Simulation summary

Ni4Co4Ti3Sc (Cm) by SOGGA (remark: doubtful: it includes the strain energy of another functional's geometry) → energy of mixing from ScTi3Co8 and ScTi3Ni8 in the R3m structure 31.66 meV/atom